First-principles data

non-crystalline InGaZnO4 formed by cooling at 270 kelvin per picosecond, Zn atom (bonded to 4 O at 1.91 to 2.14 Å), melt-quench model no. 2, without defects
functional: r2SCAN with semicore states
remark: such values missed their lab check; a learned potential made the glass; the sign means little, as η is near 1
QCC C_Q for Zn-67: 26.2 MHz